At the transition-state theory on rev-vdW-DF2//r²SCAN+rVV10 level, MoCl5 adsorbed on a full inhibitor layer of 2,2,6,6-tetramethyl-3,5-heptanedione (enol) (bound by Hthd + NH2* → C11H19O2* + NH3; 1.7 per nm²), less one molecule per cell, on amorphous Si3N4 with 4.3×10¹⁴ cm⁻² NH2 and 4.3×10¹⁴ cm⁻² NH (at a gas pressure of 10 Pa, in a 1.16 nm² simulation cell) (remark: not checked against measurements; one patch of a glass that a learned potential made; the adsorbed precursor is ionized, so this holds only at about one per cell; the reference layer relaxed to a lower form; the slab has a lower form; with estimated vibrations) shows a log10 of the equilibrium fractional coverage by the intact molecule, ignoring reactions (400 °C) of -6.2. At the transition-state theory on ωB97M-V//r²SCAN+rVV10 level, Hf(NO3)4 adsorbed on a full inhibitor layer of (dimethylamino)trimethylsilane (bound by SiMe3(NMe2) + H* → SiC3H9* + C2H7N; 2.8 per nm²) on non-crystalline SiO2 with 4.1 surface OH groups per square nanometer (at a gas pressure of 10 Pa, in a 1.45 nm² simulation cell) (remark: not checked against measurements; one patch of a glass that a learned potential made; the slab has a lower form; with estimated vibrations) shows a log10 of the equilibrium fractional coverage by the intact molecule, ignoring reactions (250 °C) of -7.1. At the transition-state theory on rev-vdW-DF2//r²SCAN+rVV10 level, dicarbonyl(methylcyclopentadienyl)(nitrosyl)molybdenum adsorbed on a full inhibitor layer of aniline (bound by aniline → C6H6N* + ½ H2; 2.0 per nm²) on bare W(110) (1.48 nm² cell, gas at 10 Pa) (remark: not checked against measurements; with estimated vibrations) shows a log10 of the equilibrium fractional coverage by the intact molecule, ignoring reactions (250 °C) of 0.0. According to transition-state theory on rev-vdW-DF2//r²SCAN+rVV10, tetrakis(dimethylamido)hafnium adsorbed on a full inhibitor layer of trimethylamine (bound by NMe3 → C3H8N* + ½ H2; 3.2 per nm²) on clean (0001) facet of Ru (at a gas pressure of 10 Pa, in a 1.57 nm² simulation cell) (remark: not checked against measurements; with estimated vibrations) has a log10 of the equilibrium fractional coverage by the intact molecule, ignoring reactions (250 °C) of -9.6. According to transition-state theory on optB88-vdW//r²SCAN+rVV10, MoO2Cl2 adsorbed on a full inhibitor layer of acetylacetone (enol) (bound by Hacac → C5H7O2* + ½ H2; 3.4 per nm²) on bare TiN(100) surface (at a gas pressure of 10 Pa, in a 1.78 nm² simulation cell) (remark: not checked against measurements; the adsorbed precursor is ionized, so this holds only at about one per cell; with estimated vibrations) has a log10 of the equilibrium fractional coverage by the intact molecule, ignoring reactions (400 °C) of -5.4.